First-principles data

Formula & Space group & System & Theory & Remark & WF [eV] \\
\hline
(11$\bar{2}$0) GaLaRh surface & P6$_3$/mmc & thickness t = 6.5 Å & r²SCAN+SOC & doubtful: the cell's symmetry or starting geometry may have kept it from a lower structure & 3.4 \\
(110) GaPdY$_2$ surface & P4/mmm & thickness t = 12.4 Å & r2SCAN & - & 3.5 \\
(11$\bar{2}$0) Fe$_2$LaSi surface & R3m & thickness t = 3.9 Å & HSE12s & doubtful & 3.8 \\
(100) AlIn$_2$Sc$_5$ surface & I4/mmm & thickness t = 8.9 Å & HISS & - & 3.5 \\
(110) AlCu$_2$Se$_2$Te surface & Cmc2$_1$ & thickness t = 11.9 Å & r²SCAN+D3(BJ) & - & 5.4 \\
Pd3Au3Cu2 & Immm & (100) surface, 5.9 Å film & PBEsol & - & 5.2 \\
(110) Rh$_5$W$_4$Zn surface & P4/mmm & thickness t = 3.9 Å & r2SCAN & - & 4.6 \\
WTaAs3 & C2/m & (100) surface, 11.0 Å film & HISS & - & 5.1 \\
Ta$_8$Zn & - & (110)-oriented slab, t ≈ 14 Å, outermost Ta atoms replaced with Ti & HISS & doubtful & 3.8 \\
Ti4CoSn & P4/mcc & (101) surface, 6.0 Å film & HSE06 & - & 4.0 \\
(101) Cu$_2$MgZn$_4$ surface & I4/mmm & thickness t = 7.7 Å & LDA & - & 4.3 \\
(001) BaPdZn$_2$ surface & Cmcm & thickness t = 11.3 Å & PBEsol & - & 3.5 \\
(110) AuTa$_8$ surface & I4/mmm & thickness t = 20.4 Å & r2SCAN & - & 4.8 \\
Fe3RhPd2 & Cmmm & (100) surface, 7.5 Å film & MS1 & - & 4.5 \\
(010) GaNiY surface & Pnma & thickness t = 6.4 Å & HSE06 & - & 3.9 \\
Mg4In5Ga & P4/mmm & (101) surface, 12.8 Å film & HSE06 & doubtful: the cells may differ in a second way, such as a distortion that only some of them made, so their differences needn't come from the stated change & 3.7 \\